{"formula": "LaPt2ScSi2", "sg": "P-3m1, no. 164", "xc": "r²SCAN", "volume-normalized absorption cross section of a small nanosphere in water (400–700 nm) [μm²/μm³]": 16, "volume-normalized absorption cross section of a small nanosphere in water (700–1350 nm) [μm²/μm³]": 7.3}
{"formula": "AuInMnPd", "sg": "F-43m, no. 216", "xc": "r²SCAN", "volume-normalized absorption cross section of a small nanosphere in water (400–700 nm) [μm²/μm³]": 29, "volume-normalized absorption cross section of a small nanosphere in water (700–1350 nm) [μm²/μm³]": 2.8}
{"formula": "ordered Hf0.5Zr0.5Ru", "sg": "Fm-3m, no. 225", "xc": "r²SCAN", "volume-normalized absorption cross section of a small nanosphere in water (400–700 nm) [μm²/μm³]": 10, "volume-normalized absorption cross section of a small nanosphere in water (700–1350 nm) [μm²/μm³]": 4.7}
{"formula": "BaCuPt2", "sg": "R-3m, no. 166", "xc": "r²SCAN", "volume-normalized absorption cross section of a small nanosphere in water (400–700 nm) [μm²/μm³]": 20, "volume-normalized absorption cross section of a small nanosphere in water (700–1350 nm) [μm²/μm³]": 5.2}
{"formula": "AuGe3La2Pt4", "sg": "P-4m2, no. 115", "xc": "r²SCAN", "volume-normalized absorption cross section of a small nanosphere in water (400–700 nm) [μm²/μm³]": 19, "volume-normalized absorption cross section of a small nanosphere in water (700–1350 nm) [μm²/μm³]": 6.6}
{"formula": "BaCuGe", "sg": "P-6m2, no. 187", "xc": "r²SCAN", "volume-normalized absorption cross section of a small nanosphere in water (400–700 nm) [μm²/μm³]": 32, "volume-normalized absorption cross section of a small nanosphere in water (700–1350 nm) [μm²/μm³]": 4.2}
{"formula": "PtCu8Au2", "sg": "Immm", "xc": "r²SCAN", "volume-normalized absorption cross section of a small nanosphere in water (400–700 nm) [μm²/μm³]": 22, "volume-normalized absorption cross section of a small nanosphere in water (700–1350 nm) [μm²/μm³]": 4.0}
{"formula": "Ti4RhIr", "sg": "P4/mmm", "xc": "r²SCAN", "volume-normalized absorption cross section of a small nanosphere in water (400–700 nm) [μm²/μm³]": 11, "volume-normalized absorption cross section of a small nanosphere in water (700–1350 nm) [μm²/μm³]": 3.6}
{"formula": "TiNiZn3", "sg": "Pm-3m", "xc": "r²SCAN", "volume-normalized absorption cross section of a small nanosphere in water (400–700 nm) [μm²/μm³]": 16, "volume-normalized absorption cross section of a small nanosphere in water (700–1350 nm) [μm²/μm³]": 5.4}
{"formula": "ordered SrAu3In0.5Al0.5", "sg": "C2/m, no. 12", "xc": "r²SCAN", "volume-normalized absorption cross section of a small nanosphere in water (400–700 nm) [μm²/μm³]": 27, "volume-normalized absorption cross section of a small nanosphere in water (700–1350 nm) [μm²/μm³]": 4.1}
{"formula": "Ga3GeIr4Y2", "sg": "P-4m2, no. 115", "xc": "r²SCAN", "volume-normalized absorption cross section of a small nanosphere in water (400–700 nm) [μm²/μm³]": 16, "volume-normalized absorption cross section of a small nanosphere in water (700–1350 nm) [μm²/μm³]": 5.6}
{"formula": "Ag4AlMg3", "sg": "I4/mmm, no. 139", "xc": "r²SCAN", "volume-normalized absorption cross section of a small nanosphere in water (400–700 nm) [μm²/μm³]": 11, "volume-normalized absorption cross section of a small nanosphere in water (700–1350 nm) [μm²/μm³]": 5.1}